Simulation summary

We ran r2SCAN+rVV10 on a vacuum-separated Hf0.5Zr0.5O2 (101) slab containing 2 cation planes and constructed from the tetragonal structure (space group P42/nmc) (indexed with a = 3.6 Å, b = 3.6 Å, c = 5.2 Å, Hf and Zr on alternating planes, each surface with 4 × (2 F in place of one O) per 45 Å²) (remark: not checked against measurements; the film left that phase as it relaxed, and what it became depends on the search; the phase may yet survive in DFT) and found that its mean bond length of F bound to 1 cation (inside the film) is 2.17 Å, its mean Bader charge of F bound to 1 cation (inside the film) is -0.82 e, its mean bond length of F bound to 2 cations (inside the film) is 2.27 Å and its mean Bader charge of F bound to 2 cations (inside the film) is -0.81 e.
When a substrate-free ZrO2 film with a thickness of 8 cation layers, cut parallel to the (101) plane of the polar Pca21 crystal (P ∥ c, 3 HF(ads) per face, 37 Å² cell) is calculated with r2SCAN+rVV10 (remark: not checked against measurements; it may have no barrier to the lower form; only metastable), the mean bond length of F bound to 1 cation (at the polarization's positive face) is 2.03 Å, the mean Bader charge of F bound to 1 cation (at the polarization's positive face) is -0.77 e, the average metal–fluorine bond distance for F bonded to 2 cations at the positively poled surface is 2.19 Å, the mean net Bader charge of F coordinated to 2 metal atoms at the positive polar face is -0.78 e, the average metal–oxygen bond distance for O bonded to 3 cations at the positively poled surface is 2.09 Å and the mean net Bader charge of O coordinated to 3 metal atoms at the positive polar face is -1.32 e.